Simulation summary

MnFe$_2$Ni$_3$ [P2/m], (001) biaxial strain, ε = -2.25% by DFT (PBEsol) => maximum first-shell bond length around manganese 2.481 Å, lattice strain Δd/d$_0$ of the (001) planes 0.766 %
Mn$_3$FePd$_3$Ni [Imm2], ε_[100] = +1.5%, uniaxial by DFT (PBEsol) (remark: not the ground state) => maximum first-shell bond length around manganese 2.800 Å, average strain perpendicular to the loading direction -0.490 %